Relaxed structures from a DFT study of interstitial O near the interface of HfO2/SiO2 on Si0.5Ge0.5(001) strained to Si

They can include metastable forms and reference structures, such as a clean host or a free molecule. Learned potentials proposed many of the starting structures, and made any amorphous part.

A periodic cell (Ge40H4Hf33O131Si82, charge -2), relaxed in r2SCAN:
290
Lattice="10.8885 0 0 0 10.8885 0 1.0953 -0.3708 38.3968" pbc="T T T"
O 8.301 8.153 0.021
Si 9.459 9.293 0.139
Si 4.032 3.884 0.163
Si 4.026 9.461 0.23
Si 1.595 1.766 0.276
Si 7.21 6.995 0.346
Si 1.971 7.079 0.255
Si 7.484 1.834 0.441
Si 9.114 3.642 0.434
Si 0.192 8.131 1.44
Si 2.823 0.116 1.494
Si 5.634 2.777 1.545
Ge 5.597 8.254 1.527
Si 8.484 0.067 1.567
Si 3.032 5.51 1.579
Ge 0.069 2.828 1.674
Si 8.3 5.436 1.676
Si 4.236 1.417 2.901
Si 9.744 6.822 2.931
Ge 1.52 9.551 2.885
Ge 7.01 9.641 2.932
Ge 1.542 4.235 2.975
Ge 4.309 6.875 3.029
Ge 9.741 1.353 3.109
Ge 6.91 4.125 3.064
Si 5.548 0.044 4.319
Si 2.904 2.779 4.285
Si 8.373 8.207 4.272
Si 2.902 8.256 4.341
Si 8.336 2.765 4.405
Si 0.136 5.515 4.396
Ge 0.241 -0.012 4.458
Ge 5.62 5.524 4.502
Ge 6.94 1.387 5.737
Ge 1.539 6.88 5.743
Ge 1.602 1.462 5.803
Ge 4.16 4.126 5.788
Si 9.685 4.133 5.782
Ge 7.051 6.939 5.82
Ge 9.643 9.538 5.78
Si 4.236 9.591 5.761
Si 2.93 0.049 7.177
Si 8.309 0.053 7.151
Ge 5.577 2.766 7.17
Si 11.009 2.768 7.172
Si 2.862 5.529 7.178
Si 8.369 5.496 7.175
Si 5.56 8.239 7.179
Ge 11.035 8.195 7.199
Si 9.637 1.413 8.534
Ge 4.218 1.423 8.624
Ge 1.504 4.153 8.56
Ge 6.949 4.182 8.559
Ge 9.657 6.848 8.64
Si 4.215 6.863 8.559
Ge 1.527 9.611 8.571
Ge 6.966 9.587 8.57
Si 10.928 0.013 9.914
Si 8.303 2.781 9.903
Si 2.884 8.215 9.936
Ge 5.619 0.068 10.027
Si 2.887 2.848 9.979
Si 5.523 5.486 9.96
Si 8.301 8.239 10.006
Ge 11.037 5.481 10.055
Ge 1.466 1.401 11.199
Ge 6.971 1.522 11.422
Ge 9.574 4.103 11.395
Si 4.22 4.178 11.438
Ge 6.921 6.826 11.355
Ge 1.531 6.923 11.428
Ge 4.221 9.547 11.379
Si 9.614 9.597 11.409
Si 2.823 0.101 12.606
Ge 10.982 2.662 12.698
Si 8.296 0.098 12.781
Si 8.244 5.49 12.801
Si 2.903 5.561 12.825
Si 10.955 8.239 12.799
Si 5.537 2.813 12.855
Ge 5.58 8.169 12.855
Ge 1.473 4.118 14.014
Ge 1.529 9.641 14.04
Si 4.101 1.393 14.079
Si 9.613 6.849 14.158
Ge 6.782 9.818 14.2
Ge 9.68 1.312 14.259
Ge 6.905 4.157 14.306
Ge 4.151 6.91 14.389
Si 10.817 5.257 15.333
Si 2.538 2.54 15.362
Si 8.643 3.009 15.489
Si 3.195 8.83 15.513
O 7.928 9.304 15.52
Si 4.891 10.557 15.452
Si 0.466 0.202 15.55
Si 5.818 5.819 15.656
O 1.466 1.442 15.947
Si 8.322 7.794 15.897
O 9.737 4.152 15.964
O 6.977 6.892 16.046
H 0.676 5.905 16.435
O 3.116 3.258 16.711
H 5.275 0.131 16.817
O 8.152 2.225 16.838
O 2.467 8.694 17.009
O 11.182 10.276 16.977
O 5.179 5.401 17.098
O 8.996 7.833 17.379
Si 1.283 9.366 17.91
Si 2.685 3.292 18.269
O 6.567 3.566 18.334
Si 7.921 2.681 18.368
O 1.16 3.864 18.422
Si 5.375 4.64 18.495
O 10.2 5.803 18.454
Si 9.9 7.376 18.622
O 11.283 8.211 18.615
O 2.794 1.811 18.887
O 9.327 3.362 18.857
O 3.896 4.142 18.963
Si 10.619 4.358 19.046
O 1.981 10.225 19.093
O 7.505 1.44 19.295
O 5.952 5.584 19.681
Si 2.158 0.734 19.897
O 9.09 7.629 20.032
O 0.679 1.314 20.278
O 6.782 10.002 20.322
Si 7.635 0.486 20.582
O 10.84 4.571 20.623
O 9.244 0.232 20.73
O 3.031 0.559 21.237
Si 6.445 5.155 21.169
Si 10.475 1.01 21.405
O 7.898 4.499 21.402
Si 9.27 7.93 21.614
Hf 6.076 8.752 21.658
O 5.352 4.113 21.802
O 6.457 6.615 21.892
O 10.428 8.913 21.95
O 7.2 1.139 21.986
O 3.321 5.711 22.033
Hf 9.771 4.409 22.205
O 4.215 8.184 22.202
O 10.071 2.365 22.275
O 7.929 8.515 22.425
O 2.91 3.107 22.526
O 9.404 6.528 22.477
O 1.616 7.658 22.494
Si 3.956 4.319 22.562
O 11.111 0.24 22.683
Si 3.082 7.15 22.716
O 5.498 10.213 22.912
Hf 3.221 1.014 23.168
O 11.342 4.769 23.509
Hf 0.765 9.201 23.474
O 2.655 9.916 23.62
Hf 7.637 6.603 23.712
Hf 6.672 0.804 23.876
O 5.016 1.927 23.888
O 1.631 1.779 24.091
O 3.908 4.544 24.223
O 6.516 4.973 24.179
Hf 10.488 1.5 24.315
O 8.906 4.828 24.324
O 8.467 1.957 24.362
O 3.41 7.175 24.39
O 5.938 7.586 24.397
Hf 1.902 3.782 24.539
Hf 4.499 9.174 24.475
O 11.522 7.797 25.003
Hf 10.487 6.003 25.083
O 8.791 7.438 25.144
O 10.691 10.559 25.083
O 6.26 10.119 25.248
Hf 5.09 5.901 25.342
O 3.765 0.322 25.368
Hf 7.54 3.568 25.369
O 11.041 3.042 25.613
O 1.434 5.457 25.818
O 6.63 1.646 25.892
Hf 4.57 2.186 26.01
O 2.743 2.995 26.286
O 5.635 4 26.311
Hf 2.204 7.298 26.363
O 3.763 8.748 26.374
O 6.749 6.263 26.667
O 3.808 6.01 26.864
O 8.632 9.766 26.872
O 9.851 5.983 26.96
Hf 6.819 -0.252 27.112
Hf 8.342 7.59 27.132
Hf 10.554 10.393 27.137
O 1.491 0.754 27.199
O 1.322 9.101 27.21
Hf 3.075 10.469 27.227
O 8.046 3.747 27.254
O 9.963 1.431 27.379
Hf 0.982 2.693 27.51
O 4.761 0.879 27.683
O 6.553 8.783 27.906
Hf 6.553 4.907 28.236
O 1.985 6.889 28.419
O 10.021 7.949 28.355
O 7.316 1.12 28.545
O 10.43 3.898 28.551
Hf 8.917 2.479 28.713
O 2.266 3.793 28.68
O 4.925 3.712 28.849
Hf 3.435 5.456 28.848
O 8.072 6.165 28.891
Hf 10.003 5.843 29.082
O 5.273 6.392 29.196
O 2.806 9.712 29.202
O 10.66 10.324 29.224
Hf 0.883 8.503 29.316
Hf 5.627 1.879 29.508
O 0.965 1.855 29.693
O 7.336 3.46 29.735
Hf 5.809 8.323 29.726
O 5.449 10.474 29.99
O 3.764 1.498 30.22
Hf 2.397 2.963 30.541
O 11.104 6.933 30.454
O 9.319 1.876 30.617
O 2.937 5.119 30.734
O 7.427 8.205 30.707
Hf 3.644 10.356 30.846
Hf 10.938 0.483 30.926
O 9.571 4.661 31.07
O 4.437 8.464 31.225
O 0.963 9.355 31.23
O 5.883 2.504 31.565
Hf 7.958 3.236 31.722
O 1.989 0.852 31.935
O 1.087 3.678 31.99
Si 10.608 4.494 32.287
Si 7.748 8.398 32.276
O 3.533 3.372 32.409
O 7.108 4.926 32.4
O 9.207 7.833 32.544
Hf 11.201 7.861 32.476
O 9.914 0.09 32.618
O 2.423 7.207 32.599
O 7.498 9.944 32.655
Si 4.871 2.598 32.843
Hf 2.542 5.177 32.799
O 7.832 1.699 32.957
O 11.267 5.803 32.956
O 3.253 9.835 33.033
O 6.532 7.585 33.085
O 4.303 1.113 33.217
Si 8.44 0.244 33.26
Si 2.79 0.472 33.323
O 4.757 5.938 33.272
Hf 4.089 7.947 33.288
O 9.784 3.577 33.383
Si 6.407 5.931 33.418
O 5.473 3.325 34.173
O 11.226 8.729 34.259
O 1.957 0.777 34.634
O 2.474 5.202 34.76
O 7.218 5.836 34.83
O 8.289 0.071 34.883
Si 10.006 3.436 35.047
O 3.45 7.618 35.145
O 11.531 2.879 35.378
O 8.801 2.521 35.575
O 3.509 2.55 35.636
O 9.675 4.924 35.569
O 9.287 7.474 35.559
Si 5.136 2.809 35.704
Si 10.784 8.149 35.694
O 6.211 1.572 35.832
Si 1.982 1.958 35.759
Si 8.522 6.063 35.788
Si 2.471 6.459 35.776
Si 7.824 1.251 35.887
O 11.849 6.984 36.045
O 5.469 3.813 36.943
O 10.845 9.23 36.931
O 1.889 1.264 37.215
O 2.888 5.899 37.241
O 7.912 5.975 37.287
O 8.153 0.8 37.388
H 5.722 9.642 37.381
H 10.681 3.688 37.494
O 4.002 7.973 38.192
O 3.935 2.406 38.375

A periodic cell (Ge40H4Hf33O131Si82, charge +1, net moment 1 μB), relaxed in r2SCAN:
290
Lattice="10.8885 0 0 0 10.8885 0 1.0953 -0.3708 38.3968" pbc="T T T"
O 2.851 2.759 0.031
O 8.32 8.133 0.078
Si 9.467 9.283 0.129
Si 4.038 3.873 0.152
Si 1.979 7.059 0.228
Si 4.047 9.447 0.211
Si 1.597 1.749 0.264
Si 7.219 6.973 0.339
Si 7.491 1.816 0.414
Si 9.13 3.627 0.424
Si 0.215 8.118 1.429
Si 2.842 0.1 1.487
Si 5.655 2.762 1.536
Ge 5.611 8.239 1.527
Si 8.483 0.055 1.568
Si 3.031 5.498 1.577
Ge 0.077 2.808 1.678
Si 8.32 5.416 1.676
Si 4.263 1.391 2.894
Si 9.777 6.799 2.917
Ge 1.548 9.524 2.87
Ge 7.023 9.613 2.935
Ge 1.56 4.206 2.97
Ge 4.323 6.854 3.015
Ge 9.755 1.329 3.101
Ge 6.936 4.099 3.053
Si 5.591 0.039 4.338
Si 2.926 2.752 4.298
Si 8.4 8.177 4.28
Ge 0.267 -0.042 4.446
Si 8.363 2.747 4.423
Si 0.176 5.5 4.402
Si 2.929 8.236 4.357
Ge 5.643 5.497 4.491
Ge 1.579 6.851 5.747
Ge 1.625 1.415 5.79
Ge 6.983 1.367 5.754
Ge 4.202 4.1 5.784
Si 9.733 4.109 5.782
Ge 7.09 6.882 5.803
Ge 9.684 9.511 5.775
Si 4.283 9.566 5.764
Si 2.961 0.03 7.191
Si 8.362 0.033 7.171
Si 11.07 2.737 7.173
Ge 5.626 2.753 7.192
Si 2.916 5.511 7.191
Si 8.406 5.457 7.197
Si 5.646 8.211 7.164
Ge 11.082 8.173 7.211
Si 4.32 6.827 8.543
Ge 4.277 1.394 8.628
Si 9.707 1.377 8.552
Ge 1.569 4.111 8.55
Ge 7.012 4.126 8.605
Ge 9.706 6.819 8.639
Ge 1.575 9.571 8.592
Ge 7.029 9.553 8.574
Si 3.009 8.197 9.922
Ge 5.691 0.042 10.042
Si 11 -0.005 9.958
Si 8.357 2.702 9.974
Si 2.954 2.822 9.999
Ge 11.104 5.442 10.037
Si 5.615 5.477 9.998
Si 8.36 8.212 10.035
Ge 1.546 1.377 11.219
Ge 1.694 6.842 11.327
Si 4.326 4.127 11.443
Ge 9.637 4.091 11.39
Ge 6.97 6.844 11.405
Ge 4.309 9.537 11.406
Si 9.688 9.549 11.441
Ge 7.058 1.389 11.511
Si 2.918 0.105 12.651
Ge 11.042 2.644 12.693
Si 11.174 8.178 12.652
Si 3.004 5.521 12.817
Si 8.32 5.491 12.814
Si 5.646 2.763 12.882
Ge 5.655 8.203 12.945
Si 8.327 -0.064 12.958
Ge 1.584 4.054 13.977
Si 9.918 6.758 13.996
Ge 1.597 9.609 14.009
Si 4.226 1.358 14.148
Ge 9.732 1.313 14.246
Ge 6.978 4.152 14.311
Ge 4.192 6.904 14.4
Ge 6.917 9.609 14.547
O 9.361 7.856 15.094
Si 10.961 5.183 15.327
Si 2.627 2.523 15.378
Si 0.518 0.2 15.494
Si 8.701 3.002 15.51
Si 4.952 10.511 15.547
Si 3.2 8.811 15.56
Si 5.853 5.798 15.668
O 1.565 1.389 15.89
O 9.833 4.12 15.932
O 7.106 6.776 16.031
Si 8.071 8.078 16.036
H 0.773 5.875 16.429
O 3.033 3.347 16.714
O 8.153 2.245 16.839
H 5.219 0.104 16.932
O 11.143 10.3 16.899
O 2.396 8.685 17.007
O 5.146 5.458 17.084
O 8.643 8.21 17.553
Si 1.209 9.407 17.886
O 6.445 3.555 18.248
Si 2.559 3.428 18.27
O 9.979 5.986 18.317
Si 7.849 2.751 18.355
O 1.042 4.052 18.376
Si 5.306 4.676 18.487
Si 9.692 7.558 18.624
O 11.12 8.32 18.567
O 9.21 3.532 18.805
O 2.639 1.941 18.871
O 3.799 4.254 18.946
Si 10.476 4.566 18.972
O 1.924 10.305 19.019
O 7.481 1.515 19.3
O 5.944 5.596 19.651
Si 2.05 0.809 19.853
O 8.982 7.724 20.084
O 11.443 1.335 20.223
O 6.692 10.088 20.333
O 10.706 4.801 20.542
Si 7.545 0.57 20.603
O 9.139 0.285 20.802
O 2.935 0.628 21.184
Si 6.401 5.214 21.166
Si 10.4 1.072 21.407
O 7.848 4.559 21.417
Si 9.197 8.02 21.66
Hf 6.015 8.821 21.671
O 5.293 4.181 21.782
O 6.41 6.685 21.867
O 7.071 1.25 21.98
O 3.258 5.783 22.003
O 10.362 9 21.972
O 10.04 2.456 22.247
Hf 9.731 4.499 22.177
O 4.164 8.247 22.214
O 2.857 3.168 22.495
Si 3.893 4.391 22.532
O 9.346 6.61 22.501
O 1.56 7.734 22.484
O 7.855 8.601 22.469
O 11.081 0.324 22.673
Si 3.021 7.212 22.709
O 5.4 10.301 22.917
Hf 3.156 1.064 23.108
O 11.304 4.837 23.485
Hf 0.717 9.269 23.481
O 2.61 9.988 23.616
Hf 7.578 6.656 23.716
Hf 6.587 0.871 23.873
O 4.904 1.974 23.921
O 1.613 1.839 24.082
O 3.845 4.62 24.189
O 6.471 5.018 24.164
Hf 10.45 1.566 24.305
O 8.42 1.991 24.348
O 8.866 4.874 24.307
O 3.349 7.233 24.384
O 5.877 7.632 24.4
Hf 1.856 3.853 24.519
Hf 4.445 9.222 24.477
O 11.475 7.854 25.002
Hf 10.435 6.058 25.071
O 8.741 7.476 25.149
O 10.656 10.625 25.073
O 6.233 10.165 25.229
Hf 5.04 5.935 25.331
O 3.729 0.347 25.408
Hf 7.51 3.618 25.356
O 11.011 3.094 25.6
O 1.385 5.502 25.805
O 6.585 1.688 25.881
Hf 4.546 2.213 26.059
O 2.726 3.035 26.244
O 5.592 4.025 26.278
Hf 2.161 7.336 26.352
O 3.723 8.788 26.376
O 6.712 6.282 26.66
O 3.762 6.04 26.851
O 8.617 9.788 26.864
O 9.807 6.012 26.952
Hf 6.833 -0.231 27.093
Hf 8.308 7.603 27.136
Hf 10.534 10.439 27.129
O 1.468 0.793 27.192
O 8.005 3.768 27.247
O 1.288 9.136 27.212
Hf 3.031 10.491 27.25
O 9.936 1.471 27.367
Hf 0.951 2.732 27.497
O 4.7 0.912 27.697
O 6.51 8.828 27.893
Hf 6.519 4.928 28.231
O 1.949 6.917 28.413
O 9.981 7.959 28.37
O 7.278 1.146 28.526
O 10.4 3.925 28.542
Hf 8.888 2.508 28.713
O 2.25 3.808 28.662
O 4.912 3.685 28.802
Hf 3.388 5.489 28.833
O 8.034 6.181 28.889
Hf 9.968 5.866 29.087
O 5.235 6.403 29.183
O 2.779 9.729 29.209
O 10.631 10.351 29.212
Hf 0.843 8.526 29.316
Hf 5.609 1.895 29.535
O 0.938 1.88 29.688
O 7.309 3.479 29.741
Hf 5.782 8.339 29.723
O 5.422 10.489 29.991
O 3.744 1.515 30.239
Hf 2.374 2.979 30.534
O 11.079 6.949 30.458
O 9.287 1.891 30.612
O 2.92 5.128 30.722
O 7.399 8.212 30.703
Hf 10.912 0.503 30.92
Hf 3.622 10.371 30.853
O 9.547 4.675 31.074
O 4.419 8.476 31.225
O 0.928 9.374 31.225
O 5.866 2.512 31.575
Hf 7.94 3.251 31.725
O 1.961 0.867 31.941
O 1.07 3.7 31.985
Si 10.59 4.512 32.286
Si 7.723 8.417 32.271
O 3.515 3.391 32.409
O 7.091 4.937 32.412
Hf 11.174 7.875 32.467
O 9.894 0.105 32.615
O 2.404 7.223 32.597
O 9.182 7.857 32.551
O 7.47 9.965 32.641
Si 4.845 2.611 32.845
Hf 2.523 5.195 32.786
O 7.817 1.72 32.975
O 11.244 5.821 32.96
O 3.232 9.848 33.034
O 6.512 7.602 33.09
Si 8.419 0.257 33.249
O 4.276 1.132 33.234
Si 2.765 0.484 33.323
O 4.738 5.952 33.278
Hf 4.071 7.961 33.282
O 9.777 3.586 33.387
Si 6.387 5.949 33.419
O 5.454 3.333 34.179
O 11.221 8.725 34.267
O 1.941 0.784 34.645
O 2.446 5.201 34.755
O 7.2 5.851 34.838
O 8.274 0.069 34.876
Si 9.996 3.439 35.041
O 3.435 7.625 35.153
O 11.519 2.887 35.403
O 8.803 2.52 35.597
O 9.663 4.921 35.585
O 9.279 7.476 35.589
O 3.5 2.554 35.674
Si 5.126 2.81 35.698
Si 10.78 8.144 35.691
Si 1.97 1.966 35.758
Si 8.511 6.063 35.78
Si 2.459 6.46 35.761
Si 7.819 1.251 35.872
O 6.206 1.581 35.852
O 11.846 6.992 36.085
O 10.832 9.232 36.941
O 5.461 3.81 36.954
O 1.882 1.266 37.225
O 2.893 5.884 37.229
O 7.909 5.967 37.294
O 8.149 0.782 37.38
H 5.747 9.625 37.367
H 10.717 3.689 37.501
O 4.026 7.951 38.211

A periodic cell (Ge40H4Hf33O131Si82), relaxed in r2SCAN:
290
Lattice="10.8885 0 0 0 10.8885 0 1.0953 -0.3708 38.3968" pbc="T T T"
O 2.856 2.751 0.008
O 8.32 8.13 0.054
Si 9.472 9.275 0.139
Si 4.044 3.864 0.162
Si 1.982 7.059 0.245
Si 4.047 9.443 0.233
Si 1.605 1.743 0.276
Si 7.222 6.972 0.35
Si 7.497 1.813 0.43
Si 9.131 3.624 0.439
Si 0.215 8.116 1.441
Si 2.845 0.098 1.502
Si 5.659 2.758 1.545
Ge 5.614 8.233 1.538
Si 8.492 0.051 1.572
Si 3.041 5.495 1.579
Ge 0.085 2.805 1.681
Si 8.321 5.418 1.685
Si 4.268 1.391 2.915
Si 9.774 6.8 2.941
Ge 1.552 9.524 2.891
Ge 7.031 9.613 2.946
Ge 1.566 4.207 2.982
Ge 4.329 6.847 3.035
Ge 9.763 1.327 3.114
Ge 6.941 4.098 3.069
Si 5.603 0.04 4.348
Si 2.931 2.757 4.309
Si 8.4 8.183 4.3
Si 8.371 2.745 4.424
Si 0.186 5.505 4.413
Si 2.935 8.233 4.363
Ge 0.271 -0.038 4.458
Ge 5.649 5.495 4.503
Ge 1.631 1.423 5.809
Ge 6.995 1.373 5.773
Ge 4.203 4.103 5.807
Si 9.737 4.112 5.792
Ge 1.584 6.859 5.772
Ge 7.081 6.891 5.829
Ge 9.689 9.516 5.798
Si 4.29 9.567 5.773
Si 2.976 0.035 7.191
Si 8.374 0.041 7.183
Ge 5.633 2.757 7.197
Si 11.076 2.751 7.188
Si 2.919 5.516 7.206
Si 8.413 5.468 7.198
Si 5.633 8.219 7.192
Ge 11.087 8.181 7.226
Ge 4.285 1.396 8.639
Si 9.723 1.385 8.574
Ge 1.572 4.126 8.581
Ge 7.017 4.142 8.608
Si 4.293 6.843 8.586
Ge 1.597 9.58 8.603
Ge 7.038 9.561 8.591
Ge 9.707 6.823 8.657
Ge 5.696 0.044 10.045
Si 11.05 0.015 9.965
Si 8.365 2.725 9.968
Si 2.964 2.822 10.001
Si 5.626 5.502 10
Si 2.966 8.197 9.985
Si 8.369 8.22 10.044
Ge 11.1 5.461 10.061
Ge 1.585 1.385 11.272
Ge 9.642 4.094 11.409
Si 4.321 4.156 11.425
Ge 1.607 6.879 11.433
Ge 6.979 6.855 11.432
Ge 4.321 9.537 11.425
Si 9.729 9.567 11.42
Ge 7.061 1.418 11.494
Si 2.967 0.094 12.69
Ge 11.063 2.668 12.709
Si 5.653 2.808 12.848
Si 2.986 5.519 12.813
Si 8.328 5.498 12.825
Si 11.072 8.217 12.809
Si 8.401 -0.019 12.876
Ge 5.663 8.217 12.968
Ge 1.562 4.096 14.022
Si 4.29 1.401 14.14
Ge 1.618 9.629 14.066
Si 9.717 6.843 14.179
Ge 9.764 1.32 14.258
Ge 6.991 4.153 14.313
Ge 4.189 6.859 14.394
Ge 7.13 9.579 14.444
Si 2.648 2.535 15.378
Si 10.917 5.243 15.361
Si 0.545 0.216 15.529
Si 8.716 3.004 15.497
Si 5.404 -0.107 15.561
Si 3.088 8.627 15.614
Si 5.848 5.782 15.655
Si 8.268 7.855 15.765
O 1.589 1.411 15.927
O 9.83 4.131 15.96
O 7.036 6.826 16.049
O 4.296 9.65 16.027
H 0.775 5.88 16.465
O 3.092 3.325 16.73
H 5.868 0.567 16.798
O 8.18 2.238 16.834
O 11.172 10.299 16.937
O 2.229 8.448 17.008
O 5.155 5.418 17.08
O 8.909 8.069 17.272
Si 1.2 9.349 17.904
Si 7.881 2.726 18.348
Si 2.606 3.38 18.275
O 6.488 3.545 18.271
O 10.051 5.93 18.347
O 1.086 3.989 18.39
Si 5.328 4.649 18.48
Si 9.732 7.505 18.562
O 11.106 8.34 18.688
O 9.25 3.48 18.828
O 2.683 1.894 18.884
O 3.835 4.207 18.97
Si 10.526 4.504 18.982
O 2.016 10.239 18.983
O 7.498 1.484 19.284
O 5.949 5.583 19.648
Si 2.091 0.738 19.83
O 8.915 7.706 19.981
O 0.579 1.231 20.197
O 6.683 10.063 20.309
Si 7.551 0.536 20.579
O 10.754 4.735 20.556
O 9.141 0.233 20.781
O 2.952 0.567 21.183
Si 6.408 5.176 21.15
Si 10.412 1.009 21.376
O 7.852 4.51 21.399
Si 9.185 7.975 21.566
Hf 6.017 8.786 21.637
O 5.308 4.138 21.774
O 6.409 6.646 21.861
O 10.376 8.922 21.9
O 7.084 1.209 21.963
O 3.275 5.739 21.992
O 10.061 2.4 22.215
Hf 9.735 4.449 22.158
O 4.17 8.211 22.212
O 9.325 6.564 22.418
O 7.864 8.569 22.412
O 2.869 3.125 22.489
Si 3.908 4.346 22.522
O 1.571 7.679 22.467
O 11.067 0.257 22.657
Si 3.034 7.166 22.697
O 5.408 10.262 22.899
Hf 3.164 1.014 23.1
Hf 0.708 9.21 23.439
O 11.308 4.798 23.474
O 2.6 9.938 23.606
Hf 7.595 6.625 23.683
Hf 6.597 0.835 23.854
O 4.916 1.936 23.904
O 1.611 1.794 24.055
O 3.857 4.579 24.18
O 6.487 4.989 24.152
Hf 10.456 1.52 24.279
O 8.43 1.967 24.325
O 8.877 4.849 24.285
O 3.361 7.188 24.372
O 5.892 7.598 24.386
Hf 1.861 3.809 24.499
Hf 4.455 9.179 24.453
O 11.483 7.81 24.98
Hf 10.448 6.016 25.064
O 8.754 7.443 25.125
O 10.653 10.585 25.058
O 6.239 10.134 25.214
Hf 7.521 3.588 25.342
Hf 5.053 5.902 25.317
O 3.733 0.314 25.381
O 11.019 3.05 25.583
O 1.397 5.461 25.794
O 6.6 1.656 25.863
Hf 4.558 2.179 26.038
O 2.734 2.992 26.225
O 5.603 3.991 26.263
Hf 2.172 7.301 26.336
O 3.731 8.754 26.355
O 6.722 6.253 26.651
O 3.775 6.008 26.837
O 9.813 5.981 26.941
O 8.622 9.757 26.851
Hf 6.837 -0.258 27.08
Hf 8.318 7.573 27.117
Hf 10.541 10.406 27.115
O 1.475 0.759 27.176
O 8.015 3.741 27.233
O 1.297 9.103 27.193
Hf 3.039 10.457 27.229
O 9.945 1.438 27.362
Hf 0.96 2.699 27.485
O 4.71 0.877 27.674
O 6.513 8.803 27.881
Hf 6.531 4.901 28.223
O 1.96 6.888 28.397
O 9.991 7.932 28.351
O 7.284 1.121 28.513
O 10.41 3.898 28.528
O 2.263 3.778 28.646
Hf 8.897 2.48 28.704
O 4.925 3.66 28.793
Hf 3.4 5.46 28.823
O 8.044 6.157 28.878
Hf 9.978 5.84 29.081
O 5.246 6.378 29.173
O 2.792 9.704 29.191
O 10.642 10.321 29.2
Hf 0.854 8.499 29.305
Hf 5.619 1.867 29.532
O 0.948 1.854 29.674
O 7.322 3.456 29.731
Hf 5.788 8.318 29.716
O 5.429 10.472 29.985
O 3.75 1.493 30.222
O 11.09 6.926 30.443
Hf 2.38 2.958 30.527
O 9.3 1.866 30.599
O 2.923 5.104 30.709
O 7.406 8.197 30.694
Hf 3.624 10.349 30.844
Hf 10.922 0.478 30.911
O 9.562 4.653 31.062
O 4.424 8.457 31.212
O 0.945 9.35 31.213
O 5.874 2.493 31.566
Hf 7.952 3.232 31.722
O 1.969 0.847 31.929
O 1.08 3.676 31.98
Si 10.601 4.492 32.281
Si 7.735 8.395 32.264
O 3.527 3.372 32.396
O 7.1 4.917 32.405
O 9.196 7.833 32.529
Hf 11.189 7.858 32.47
O 9.905 0.082 32.604
O 2.418 7.202 32.587
O 7.486 9.941 32.64
Si 4.856 2.591 32.842
Hf 2.537 5.174 32.788
O 11.258 5.802 32.947
O 7.829 1.695 32.955
O 3.236 9.828 33.021
O 6.524 7.58 33.079
Si 8.432 0.236 33.249
O 4.285 1.109 33.215
Si 2.772 0.466 33.317
O 4.75 5.933 33.269
Hf 4.081 7.942 33.282
O 9.783 3.571 33.379
Si 6.4 5.928 33.419
O 5.463 3.313 34.174
O 11.221 8.712 34.259
O 1.95 0.769 34.637
O 2.462 5.192 34.751
O 7.21 5.834 34.834
O 8.286 0.059 34.873
Si 10.005 3.426 35.042
O 3.442 7.61 35.141
O 11.529 2.871 35.388
O 8.806 2.507 35.577
O 9.67 4.911 35.573
O 9.284 7.463 35.572
O 3.508 2.538 35.653
Si 5.135 2.794 35.703
Si 10.783 8.134 35.694
O 6.215 1.562 35.838
Si 1.98 1.948 35.762
Si 8.518 6.051 35.788
Si 2.468 6.448 35.768
Si 7.828 1.238 35.879
O 11.849 6.974 36.058
O 10.845 9.216 36.938
O 5.472 3.795 36.95
O 1.895 1.251 37.223
O 2.898 5.886 37.233
O 7.918 5.959 37.295
O 8.163 0.782 37.383
H 5.748 9.622 37.388
H 10.703 3.671 37.504
O 4.021 7.953 38.209
